Computed values

Formula	Space group	System	Theory	Remark	Result
Cu	Fm-3m	cleavage along the (100) plane, cleaved between atomic layers spaced 1.79 Å apart	PBEsol on rescaled r²SCAN geometries	not checked against measurements	relaxed work of separation W_sep in the 1×1 surface cell (both surfaces combined) 3.65 J/m²; rigid decohesion energy (sum over both surfaces, no relaxation) 3.68 J/m²; peak cohesive stress in unrelaxed cleavage, approximated by the stress at r2SCAN's peak-stress opening 24.9 GPa
RuAl	Pm-3m	cleavage along the (110) plane, cleaved between atomic layers 2.11 Å apart, each surface terminated by both Ru and Al	RPBE on rescaled r²SCAN geometries	not checked against measurements; may be of another magnetic state	relaxed work of separation W_sep in the 1×1 surface cell (both surfaces combined) 4.13 J/m²; rigid decohesion energy (sum over both surfaces, no relaxation) 4.13 J/m²; peak cohesive stress in unrelaxed cleavage, approximated by the stress at r2SCAN's peak-stress opening 30.1 GPa
Co	P63/mmc	cleavage along a (0001) plane doped with Ge at Co sites, Γ_Ge = 4.78 nm⁻² (1 per 4 primitive 2D cells), cell charge q = 0, cleaved between atomic planes spaced by 1.98 Å	r²SCAN+rVV10 on rescaled PBEsol geometries	not checked against measurements	relaxed W_sep (total for the two surfaces) 4.18 J/m²
TiN	Fm-3m	cleavage on the (110) plane, cut between atomic planes 1.50 Å apart, with Ti and N outermost on both sides	r2SCAN	not checked against measurements; r2SCAN probably overstates the clean faces' magnetism	relaxed work of separation W_sep in the 1×1 surface cell (both surfaces combined) 5.96 J/m²; rigid decohesion energy (sum over both surfaces, no relaxation) 6.62 J/m²; ideal cleavage strength (rigid separation) 47.1 GPa; opening displacement at peak traction 0.54 Å; rigid separation energy per cut bond 1.31 eV
Al2O3	R-3c	cleavage along the (11-20) plane, corundum-type, cut across the 0.54 Å interlayer gap, O/O terminations	PBEsol on rescaled r²SCAN geometries	not checked against measurements	relaxed work of separation W_sep in the 1×1 surface cell (both surfaces combined) 4.31 J/m²; rigid decohesion energy (sum over both surfaces, no relaxation) 5.71 J/m²; peak cohesive stress in unrelaxed cleavage, approximated by the stress at r2SCAN's peak-stress opening 46.7 GPa
InSb	F-43m	cleavage along the (110) plane, cleaved between atomic layers 2.32 Å apart, each surface terminated by both In and Sb	r²SCAN+rVV10 on r²SCAN geometries	not checked against measurements	relaxed work of separation W_sep in the 1×1 surface cell (both surfaces combined) 1.09 J/m²; rigid decohesion energy (sum over both surfaces, no relaxation) 1.777 J/m²; peak cohesive stress in unrelaxed cleavage, approximated by the stress at r2SCAN's peak-stress opening 10.2 GPa
Al	Fm-3m	cleavage through a sheet of interstitial H in the (111) plane, 1.61 H per nm² or 1 per 9 primitive cells of the plane, neutral cell, cut between atomic planes 2.30 Å apart	r²SCAN+rVV10 on r²SCAN geometries	not checked against measurements	relaxed W_sep (total for the two surfaces) 2.04 J/m²
Au	Fm-3m	cleavage along the (111) plane, cleaved between atomic layers spaced 2.38 Å apart	r²SCAN+rVV10 on r²SCAN geometries	not checked against measurements	relaxed work of separation W_sep in the 1×1 surface cell (both surfaces combined) 2.40 J/m²; rigid decohesion energy (sum over both surfaces, no relaxation) 2.41 J/m²; peak cohesive stress in unrelaxed cleavage, approximated by the stress at r2SCAN's peak-stress opening 15.1 GPa
Pt	Fm-3m	cleavage on the (100) plane, cut between atomic planes 1.97 Å apart	r2SCAN	not checked against measurements; a lower, probably false magnetic state was set aside	relaxed work of separation W_sep in the 1×1 surface cell (both surfaces combined) 4.16 J/m²; rigid decohesion energy (sum over both surfaces, no relaxation) 4.21 J/m²; ideal cleavage strength (rigid separation) 30.0 GPa; opening displacement at peak traction 0.54 Å; rigid separation energy per cut bond 0.51 eV
ZnS	F-43m	cleavage on the (111) plane, cut between atomic planes 2.34 Å apart, with Zn outermost on one side and S on the other	PBEsol on rescaled r²SCAN geometries	not checked against measurements; may be of another magnetic state; may depend on the slab's thickness	relaxed work of separation W_sep in the 1×1 surface cell (both surfaces combined) 2.96 J/m²; rigid decohesion energy (sum over both surfaces, no relaxation) 3.05 J/m²
Nb	Im-3m	cleavage along the (110) plane, cleaved between atomic layers spaced 2.34 Å apart	r²SCAN+rVV10 on r²SCAN geometries	not checked against measurements	relaxed work of separation W_sep in the 1×1 surface cell (both surfaces combined) 4.96 J/m²; rigid decohesion energy (sum over both surfaces, no relaxation) 5.07 J/m²; peak cohesive stress in unrelaxed cleavage, approximated by the stress at r2SCAN's peak-stress opening 26.8 GPa
WSi2	I4/mmm	cleavage along the (100) plane, C11b phase, stepped cut in a 3.21 Å × 15.60 Å simulation cell	r²SCAN+rVV10 on r²SCAN geometries	not checked against measurements	Griffith work of fracture after relaxation (both fracture surfaces together, lowest-energy structure identified by r2SCAN) 5.94 J/m²
RuSi	Pm-3m	cleavage along the (100) plane, fracture surfaces ending in Ru and Si layers respectively, originally 1.46 Å apart	r²SCAN+rVV10 on r²SCAN geometries	not checked against measurements; r2SCAN probably overstates the clean faces' magnetism	relaxed work of separation W_sep in the 1×1 surface cell (both surfaces combined) 6.80 J/m²; rigid decohesion energy (sum over both surfaces, no relaxation) 7.35 J/m²; peak cohesive stress in unrelaxed cleavage, approximated by the stress at r2SCAN's peak-stress opening 44.1 GPa
Be	P63/mmc	cleavage along the (10-10) plane, cleaved between atomic layers spaced 1.31 Å apart	RPBE on rescaled r²SCAN geometries	not checked against measurements	relaxed work of separation W_sep in the 1×1 surface cell (both surfaces combined) 3.53 J/m²; rigid decohesion energy (sum over both surfaces, no relaxation) 3.69 J/m²; peak cohesive stress in unrelaxed cleavage, approximated by the stress at r2SCAN's peak-stress opening 31.4 GPa
Fe	Im-3m	cleavage through a sheet of Ni on Fe sites in the (110) plane, 4.55 Ni per nm² or 1 per 4 primitive cells of the plane, neutral cell, cut between atomic planes 1.97 Å apart	r²SCAN+rVV10 on rescaled PBEsol geometries	not checked against measurements	relaxed W_sep (total for the two surfaces) 5.54 J/m²
Si	Fd-3m	cleavage along the (210) plane, cleaved between atomic layers spaced 0.61 Å apart	HSE06 on r²SCAN geometries	not checked against measurements	relaxed work of separation W_sep in the 1×1 surface cell (both surfaces combined) 3.44 J/m²
MoSi2	I4/mmm	cleavage on the (103) plane, C11b structure, cut between atomic planes 2.00 Å apart, with Mo and Si outermost on both sides	r²SCAN+rVV10 on r²SCAN geometries	not checked against measurements; r2SCAN probably overstates the clean faces' magnetism	relaxed work of separation W_sep in the 1×1 surface cell (both surfaces combined) 5.40 J/m²; rigid decohesion energy (sum over both surfaces, no relaxation) 5.64 J/m²; peak cohesive stress in unrelaxed cleavage, approximated by the stress at r2SCAN's peak-stress opening 45.1 GPa
In	I4/mmm	cleavage along the (100) plane, body-centred tetragonal structure, cut between atomic planes 1.61 Å apart	r2SCAN	not checked against measurements; in r2SCAN the structure is unstable, or nearly so, even before it's strained	relaxed work of separation W_sep in the 1×1 surface cell (both surfaces combined) 0.760 J/m²; rigid decohesion energy (sum over both surfaces, no relaxation) 0.795 J/m²; ideal cleavage strength (rigid separation) 3.94 GPa; opening displacement at peak traction 0.56 Å; rigid separation energy per cut bond 0.13 eV
Al3Sc	Pm-3m	cleavage along the (111) plane, L12 structure, cut between atomic planes 2.36 Å apart, with Al and Sc outermost on both sides	r²SCAN+rVV10 on r²SCAN geometries	not checked against measurements	relaxed work of separation W_sep in the 1×1 surface cell (both surfaces combined) 3.03 J/m²; rigid decohesion energy (sum over both surfaces, no relaxation) 3.15 J/m²; peak cohesive stress in unrelaxed cleavage, approximated by the stress at r2SCAN's peak-stress opening 19.6 GPa
TaC	Fm-3m	cleavage along the (100) plane, cleaved between atomic layers 2.23 Å apart, each surface terminated by both Ta and C	RPBE on rescaled r²SCAN geometries	not checked against measurements	relaxed work of separation W_sep in the 1×1 surface cell (both surfaces combined) 2.69 J/m²; rigid decohesion energy (sum over both surfaces, no relaxation) 3.57 J/m²; peak cohesive stress in unrelaxed cleavage, approximated by the stress at r2SCAN's peak-stress opening 33.7 GPa
the C54 TiSi2(001) / about 10 Å of melt-quenched TiN / C54 TiSi2(001) junction	-	mean of 3 small samples, listed from the bottom up, close-packed rows parallel, with a the shortest axis and c the longest	r2SCAN	this method missed its lab check; a learned potential made the glass; the parted faces rebuild	work of separation with relaxation, at the weakest rigid cut 2.21 J/m²
AuAl2	Fm-3m	cleavage on the (110) plane, fluorite-type structure, cut between atomic planes 2.12 Å apart, with Au and Al outermost on both sides	r2SCAN	not checked against measurements	relaxed work of separation W_sep in the 1×1 surface cell (both surfaces combined) 2.66 J/m²; rigid decohesion energy (sum over both surfaces, no relaxation) 2.67 J/m²; ideal cleavage strength (rigid separation) 18.8 GPa; opening displacement at peak traction 0.6 Å; rigid separation energy per cut bond 0.53 eV
about 10 Å of melt-quenched TaN sandwiched between fcc Al(111) contacts	-	lowest total energy among 3 small samples, order bottom to top, close-packed directions parallel, twinned leads	RPBE	the same calculation in r2SCAN missed its lab check; a learned potential made the glass; the film is partly ordered; the parted faces rebuild	work of separation with relaxation, at the weakest rigid cut 1.21 J/m²
Ir	Fm-3m	cleavage along the (111) plane, cleaved between atomic layers spaced 2.22 Å apart	r2SCAN	not checked against measurements	relaxed work of separation W_sep in the 1×1 surface cell (both surfaces combined) 5.05 J/m²; rigid decohesion energy (sum over both surfaces, no relaxation) 5.13 J/m²; ideal cleavage strength (rigid separation) 42.8 GPa; opening displacement at peak traction 0.45 Å; rigid separation energy per cut bond 0.68 eV